(001) InPt3Rh surface (space group Cmcm, no. 63), 3.9 Å thin film by DFT-r2SCAN -> DOS near E_F (about ±0.2 eV) 1.100 states/eV per atom
(010) GeSnTe2 surface (space group Cm, no. 8), 4.3 Å thin film by HISS (remark: doubtful: it includes the strain energy of another functional's geometry) -> surface formation energy 0.15 J/m²
AgMg2Sc3 (space group P4/mmm, no. 123) by MACE-MPA-0 (machine-learned potential) -> second-order elastic constant C44 45.60 GPa, ν_VRH 0.273, longitudinal sound velocity v_l (polycrystalline) 5.104 km s⁻¹, aggregate shear-wave velocity V_S 2.850 km s⁻¹, θ_D from elastic constants 336.3 K
delafossite CuInO2 (space group R-3m), Gd substituting for In, 1 in 7 by SevenNet-l3i5 (machine-learned potential) -> substitutional energy -4.54 eV
(010) Cl6HgPdTl2 surface (space group C2/m, no. 12), 10.2 Å thin film by DFT-PBEsol -> conduction band minimum below the vacuum level 4.90 eV
Ru2Si2U (space group C2/m, no. 12), U-site Zr, 1 in every 6 substituted by DFT-PBEsol -> DOS near E_F (about ±0.4 eV) 1.085 states/eV per atom, spin polarization near the Fermi level 9.96 %, cell spin magnetic moment 1.397 μB, largest atomic spin magnetic moment 1.576 μB
AsIn6Sb5 (space group P4mm, no. 99), In-site Pb (next to 2 In and 8 Sb), 1 in every 12 substituted by DFT-HSE06 -> DOS near E_F (about ±0.4 eV) 0.269 states/eV per atom
rhombohedral CoLa2MnO6 by r2SCAN+rVV10 -> DOS near E_F (about ±0.2 eV) 0.441 states/eV per atom, spin polarization near the Fermi level -100 %, largest atomic spin magnetic moment 2.751 μB
GePdTi (space group P-6m2, no. 187), neutral Ti antisite on the Pd site, supercell size: 36 atoms by DFT-r2SCAN -> mean outward displacement of first-shell atoms from the defect site 0.029 angstrom, max. displacement of host atoms 0.053 angstrom
(100) Pd5V surface (space group Cmmm, no. 65), 3.8 Å thin film by DFT-r2SCAN -> WF 4.69 eV
Al6Nb4RhRu (space group P-3m1, no. 164) by DFT-HSE06 -> cell volume per atom 15.3 Å3/atom
HfPd4TiZr6 (space group I4mm, no. 107) by DFT-HSE06 -> cell volume per atom 19.4 Å3/atom